Q: What does PBEsol on rescaled r2SCAN geometries give for one fluorine atom introduced into the amorphous WN structure (in one cell, at the highest saddle of the easiest endless path, with nearby atoms W 1.99, W 2.13, W 2.14, N 2.26, N 2.27 Å away, without zero-point energy) (remark: not checked against measurements; a cell of the glass isn't fully settled; the settled glass's own saddles weren't calculated, which makes the barrier unsure; for H in metallic glasses such barriers are mostly above the measured ones; a learned potential made the glass)?
A: The overall activation barrier per atom for permeation from F2 in the gas phase is -0.03 eV.

Task: estimate the RPBE on rescaled r2SCAN geometries result for an extra S atom in amorphous Ta2N (mean over cells, without zero-point energy) (remark: not checked against measurements; an unconverged hop may be higher; for H in metallic glasses such barriers are mostly above the measured ones; a learned potential made the glass).
Answer: permeation activation energy E_P per atom relative to S2 gas in its triplet state 1.24 eV

Q: What does r²SCAN give for one fluorine atom introduced into the amorphous Ta50C25N25 structure (in one cell, at the highest saddle of the easiest endless path, with nearby atoms Ta 2.10, Ta 2.19, Ta 2.24, C 2.36, Ta 2.40, Ta 2.57 Å away, without zero-point energy) (remark: not checked against measurements; for H in metallic glasses such barriers are mostly above the measured ones; a learned potential made the glass)?
A: The overall activation barrier per atom for permeation from F2 in the gas phase is -1.31 eV.

Q: What does RPBE on rescaled r2SCAN geometries give for an extra Cl atom in amorphous W64B20N16 (in one cell, at the highest saddle of the easiest endless path, with nearby atoms W 2.22, W 2.27, W 2.28, W 2.42, W 2.62 Å away, without zero-point energy) (remark: not checked against measurements; for H in metallic glasses such barriers are mostly above the measured ones; a learned potential made the glass)?
A: The overall activation barrier per atom for permeation from Cl2 in the gas phase is 4.84 eV.

Task: estimate the PBEsol on rescaled r2SCAN geometries result for one fluorine atom introduced into the amorphous Ru80P20 structure (in one cell, at the highest saddle of the easiest endless path, with nearby atoms Ru 2.00, Ru 2.12, P 2.16 Å away, without zero-point energy) (remark: not checked against measurements; for H in metallic glasses such barriers are mostly above the measured ones; a learned potential made the glass).
Answer: overall activation barrier per atom for permeation from F2 in the gas phase 1.42 eV

Q: What does r²SCAN give for one nitrogen atom introduced into the amorphous W4N structure (in one cell, at the highest saddle of the easiest endless path, with nearby atoms W 1.96, W 2.00, W 2.04, W 2.12 Å away, without zero-point energy) (remark: not checked against measurements; exchange with the host's own atoms wasn't searched, and may be easier; for H in metallic glasses such barriers are mostly above the measured ones; a learned potential made the glass)?
A: The overall activation barrier per atom for permeation from N2 in the gas phase is 0.56 eV and the diffusion energy barrier is 1.92 eV.

Task: estimate the RPBE on rescaled r2SCAN geometries result for one hydrogen atom introduced into the amorphous W4N structure (in one cell, at the highest saddle of the easiest endless path, with nearby atoms W 1.76, W 1.77, W 1.79 Å away, without zero-point energy) (remark: not checked against measurements; for H in metallic glasses such barriers are mostly above the measured ones; a learned potential made the glass).
Answer: overall activation barrier per atom for permeation from H2 in the gas phase 0.93 eV and diffusion energy barrier 0.99 eV

Q: What does r²SCAN give for one boron atom introduced into the amorphous TiN structure (in one cell, at the highest saddle of the easiest endless path, with nearby atoms N 1.43, Ti 2.33, Ti 2.36, Ti 2.38, Ti 2.38, Ti 2.76, Ti 2.84 Å away, without zero-point energy) (remark: not checked against measurements; an unconverged hop may be higher; for H in metallic glasses such barriers are mostly above the measured ones; a learned potential made the glass)?
A: The effective permeation barrier per atom, relative to α-rhombohedral B is 2.14 eV.

Task: estimate the r²SCAN result for one fluorine atom introduced into the amorphous Ru72B28 structure (in one cell, at the highest saddle of the easiest endless path, with nearby atoms Ru 2.05, B 2.18, Ru 2.23, Ru 2.26, Ru 2.27, Ru 2.48 Å away, without zero-point energy) (remark: not checked against measurements; for H in metallic glasses such barriers are mostly above the measured ones; a learned potential made the glass).
Answer: overall activation barrier per atom for permeation from F2 in the gas phase 1.32 eV

Task: estimate the r²SCAN result for one boron atom introduced into the amorphous Al60Ti40 structure (in one cell, at the highest saddle of the easiest endless path, with nearby atoms Ti 2.08, Al 2.10, Al 2.13, Ti 2.14, Ti 2.14 Å away, without zero-point energy) (remark: not checked against measurements; a learned potential made the glass).
Answer: effective permeation barrier per atom, relative to α-rhombohedral B 1.11 eV and diffusion energy barrier 2.15 eV

Task: estimate the RPBE on rescaled r2SCAN geometries result for an extra O atom in amorphous Zr41Si11N48 (in one cell, at the highest saddle of the easiest endless path, with nearby atoms Zr 2.01, Zr 2.04, Zr 2.14 Å away, without zero-point energy) (remark: not checked against measurements; for H in metallic glasses such barriers are mostly above the measured ones; a learned potential made the glass).
Answer: permeation activation energy E_P per atom relative to O2 gas in its triplet state -1.77 eV

Q: What does r²SCAN give for one oxygen atom introduced into the amorphous Cu50Ta50 structure (mean over cells, without zero-point energy) (remark: not checked against measurements; for H in metallic glasses such barriers are mostly above the measured ones; a learned potential made the glass)?
A: The permeation activation energy E_P per atom relative to O2 gas in its triplet state is -2.27 eV.

Q: What does PBEsol on rescaled r2SCAN geometries give for one nitrogen atom introduced into the amorphous Ta50C25N25 structure (mean over cells, without zero-point energy) (remark: not checked against measurements; a cell of the glass isn't fully settled; the settled glass's own saddles weren't calculated, which makes the barrier unsure; leaves out a cell with no converged saddle; exchange with the host's own atoms wasn't searched, and may be easier; for H in metallic glasses such barriers are mostly above the measured ones; a learned potential made the glass)?
A: The overall activation barrier per atom for permeation from N2 in the gas phase is 1.17 eV.

Q: What does RPBE on rescaled r2SCAN geometries give for one oxygen atom introduced into the amorphous Ru50Ti50 structure (in one cell, at the highest saddle of the easiest endless path, with nearby atoms Ti 1.92, Ti 2.00, Ti 2.02, Ru 2.11, Ru 2.19 Å away, without zero-point energy) (remark: not checked against measurements; for H in metallic glasses such barriers are mostly above the measured ones; a learned potential made the glass)?
A: The permeation activation energy E_P per atom relative to O2 gas in its triplet state is -1.80 eV and the diffusion energy barrier is 1.70 eV.